First-principles data

HSE06 on r2SCAN+rVV10 geometries predicts that La in place of Al at the 180° domain wall on (10-10) in wurtzite AlN (the zigzag inversion boundary IDB*, charge 0, one defect per 185 Å² of wall) (remark: not checked against measurements; a deeper place may be missing) has a binding energy to the wall (positive if they attract) of 0.064 eV.
r2SCAN+rVV10 gives B dopant on the Zn sublattice at the (21-30)-plane 180° domain wall in wurtzite ZnO (IDB* inversion domain boundary, kinks every 2½ unit cells, wall step by motion of these kinks, defect charge +1, 1 defect per 89 Å² of wall) (remark: not checked against measurements; uncorrected for its images' field, which can attract the wall) a binding energy to the wall (positive if they attract) of 0.193 eV and a size of its energy difference between the two domains of 0.000 eV.
PBEsol on r2SCAN+rVV10 geometries gives Gd in place of Hf paired with a vacancy of O at the 180° domain wall on (100) in polar orthorhombic (Pca21) Hf0.5Zr0.5O2 (with the tetragonal pattern reversed and the polar layers in register, cations ordered in planes that alternate along c, charge +1, defect at (0, 0, 0) and (0.25, -0.25, 0.25) of the non-polar parent's cell, 3-fold O site, one defect per 51 Å² of wall) (remark: not checked against measurements; the wall slides freely from some places; uncorrected for its images' field, which can attract the wall) a binding energy to the wall (positive if they attract) of 1.238 eV.
r2SCAN on r2SCAN+rVV10 geometries predicts that Si in place of Hf paired with a vacancy of O at the 180° domain wall on (010) in polar orthorhombic (Pca21) HfO2 (with the tetragonal pattern kept and the polar layers in register, charge 0, defect at (0, 0, 0) and (0.25, -0.25, 0.25) of the non-polar parent's cell, 3-fold O site, one defect per 53 Å² of wall) (remark: not checked against measurements; the defect partly reverses its neighbours; the wall slides freely from some places) has a binding energy to the wall (positive if they attract) of 0.780 eV.